| Crystal | System | Theory | Remark | Result |
|---|---|---|---|---|
| interstitial H in a stack of amorphous HfO2 between W(110) electrodes with 6.2 more O per nm² | 3.8 Å inside the electrode from interface 1, 8.8×10¹³ per cm² | LAK | one site in one model; not checked against measurements | defect formation energy for electrons exchanged with the electrode Fermi level, with respect to H2 molecules 0.94 eV |
| gas-phase dissociative ionization e⁻ + PH2(NHMe) → PH2⁺ + NHMe + 2 e⁻ | - | PBE0-D3(BJ)//ωB97X-D3(BJ) | not checked against measurements | reaction threshold energy from thermochemistry at 0 K 12.93 eV |
| single Cu adatom on Co(0001) with Mn in a quarter of its top layer | - | transition-state theory on r²SCAN+rVV10 with RPBE's prefactor | not checked against measurements; the added element's arrangement is assumed | per-path rate constant for hopping in the lowest-barrier direction at 25 °C 3500 s⁻¹; per-path rate constant for hopping in the lowest-barrier direction at 100 °C 200000 s⁻¹; per-path rate constant for hopping in the lowest-barrier direction at 250 °C 2e+07 s⁻¹; per-path rate constant for hopping in the lowest-barrier direction at 400 °C 2.5e+08 s⁻¹ |
| C2H6 adsorbate on a clean TiO2(101) substrate (anatase phase) | coverage 0.86 per nm², intact | r²SCAN+rVV10 | - | E_def,surf 0.02 eV; molecular deformation energy on adsorption 0.02 eV; interaction energy between the deformed adsorbate and the deformed surface -0.39 eV; nonlocal dispersion contribution to the adsorption energy -0.18 eV |